Simulation summary

1. hexagonal TaMoS2Se2 (P-6m2, No. 187), Bi substitutional on Ta (Bi_{Ta}), 1 in every 4 substituted: PBE+D3(BJ) lattice constant a 3.368 Å, lattice constant c 12.26 Å, mean distance from the doped site to its 6 nearest neighbours 2.686 Å, change in volume per atom 4.492 %
2. InGaPSb (R3m), (11-20) surface, 6.4 Å film: DFT-LDA ionization potential 5.02 eV
3. trigonal MoSSe (P-3m1, No. 164), 2D sheet, 2-layer slab: PBE+D3(BJ) ionization potential 5.80 eV
4. tetragonal ZnO (zinc oxide) (P42/mnm, No. 136), (100) surface, thickness t = 8.3 Å: HSE06@PBE electron affinity 4.27 eV [observed: ZnO (phase not stated): electron affinity = 4.1 eV (from conduction band level)]